orthorhombic lanthanum(III) tungstate (La2W3O12) (Pbcn) was studied in r2SCAN0, of the electrons alone, at long wavelengths, where its n equals 1.559 and its birefringence equals 0.016. Within DFT-r2SCAN, monoclinic CdZn2Te3 (Cc) is found to have an E_f of -0.6 eV per atom. rhombohedral barium metasilicate (BaSiO3) (R-3m) was studied in r2SCAN with the gap of HSE06, with independent particles, where its largest principal static electronic refractive index n(0) equals 1.88 and its single-oscillator energy E0 equals 12.4 eV. A (010) slab of triclinic (ClF2)(PF6) (P-1) was studied in r2SCAN+rVV10, where its surface energy γ equals 0.2 J m⁻². Within derived from AMSET without the carriers' screening of phonons (r2SCAN's bands fitted to HSE06's, with spin-orbit coupling), and from the phonons' Boltzmann equation (r2SCAN), rhombohedral Co4Sn3Ge3Te6 (R-3) (temperature: 300) is found to have a zT_max (n-type, 300 K, calculated κ_lat) of 0.30. rhombohedral In2Al3BiSb4 (R3m) was studied in HSE06+D3, where its calculated lowest direct bandgap equals 1.07 eV and its signed distance to the hull of all other phases (positive above) equals 41 meV/atom. Within DFT-PBEsol, the (212) tetragonal MgCoIn2 surface (P42/mnm) (nonmagnetic calculation) is found to have a surface energy γ of 1.2 J m⁻². Within DFT-PBEsol, CaAu2Ga8 (I4/mmm) is found to have a mass per unit volume of 7.85 g/cm³, a signed distance to the hull of all other phases (positive above) of 6 meV/atom and a total DOS at the Fermi energy of 0.28 per eV per atom. Within DFT-r2SCAN, BeSi2O5 (P2/c) is found to have a magnetization M of 0.0 μB per atom. rhombohedral Hg6TeO6F6 (R-3) was studied in DFT-r2SCAN, where its bulk modulus B equals 107 GPa. Within DFT-r2SCAN, the (10-10) trigonal Lu5Zr3Co16 surface (P3m1) is found to have a surface energy γ of 2.0 J m⁻². Within DFT-r2SCAN, tetragonal zinc fluoride is found to have a mass per unit volume of 4.96 g/cm³, a signed distance to the hull of all other phases (positive above) of -2559 meV/atom and a cohesive energy of the solid of 3.67 eV per atom. Experimentally, it has a density of 4.96 g/cm³ (rutile, X-ray) and a cohesive energy of 244.8 kcal/mol (experimental atomization energy per formula unit). triclinic BaSr3SnS5 (P1) was studied in r2SCAN+rVV10, where its magnetization M equals 0.0 μB per atom. orthorhombic vanadium(III) oxyfluoride (VOF) (Pnma) (temperature: 300) was studied in Boltzmann equation in PET-OMat, on a structure that the potential relaxed and DFT didn't, where its κC/(κP + κC) at room temperature (phonon BTE, ML potential) equals 2.95 %, its Γ_4ph/Γ_total of heat-carrying modes (300 K, BTE, ML potential) equals 5.7 %, its phonon mean-free-path at a normalised accumulated thermal conductivity of 0.5 at room temperature (Peierls–Boltzmann equation, ML interatomic potential) equals 23.2 nm, its MLIP lattice thermal conductivity in the a direction at room temperature from the phonon BTE equals 8.55 W/m·K, its κL along b at room temperature (BTE, MLIP) equals 6.36 W/m·K and its lattice thermal conductivity along [001] at room temperature obtained by solving the BTE with MLIP force constants equals 23.00 W/m·K. Within DFT-HSE06, cubic KNdTi2O6 (Fm-3m) (remark: 4f levels left out) is found to have a calculated lowest direct bandgap of 3.20 eV. Within r2SCAN+rVV10, triclinic Sn2TeS3Cl2 (P1) is found to have a bulk modulus B of 20 GPa.